DFT results

Crystal  Space group  Method  Result
BaSrAl2Ge2  P-3m1  r²SCAN  g(EF) 0.43 per eV per atom
Ba2LaAg2TaO8  P4/mmm, #123  r²SCAN  mean Bader effective charge QB of Ag 0.90 e; mean Bader effective charge QB of Ba 1.62 e; mean Bader effective charge QB of La 2.12 e; mean Bader effective charge QB of Ta 2.98 e; mean Bader effective charge QB of O -1.27 e
AgCrO4  P21/c, #14  HSE06  largest absolute integrated magnetization in any Ag atomic sphere 0.49 μ_B
Cu4Au3Zn2  P-1, #2  r²SCAN  g(EF) 0.27 per eV per atom
Mg2Ag3  C2/m, #12  r²SCAN  avg. Bader vol. (Mg) 6.5 Å^3; avg. Bader vol. (Ag) 25.3 Å^3
Ti4O7  C2/m, #12  HSE06  calculated Eg (direct) 2.34 eV
C18H38N4O7  C2, #5  r2SCAN+rVV10  E_hull 85 meV/atom; cohesion energy 4.38 eV per atom; density 1.29 g/cm^3
SrLaCrO4  I4mm, #107  r²SCAN  mean combined spin moment of each Cr atom and the polarization it induces 2.92 μ_B
C40H20F8N4O8  P-1, #2  r2SCAN+rVV10  dNN(C–C) 1.36 angstrom
RbSrBeCl5  C2/c, #15  HSE06  calculated E_gap 6.8 eV
Na4Sc3AlTe8  R-3m, #166  r2SCAN+rVV10  calculated E_gap 0.2 eV
La2Ir4AlGe3  P-4m2  r²SCAN  DOS(EF) (with SOC) 0.57 per eV per atom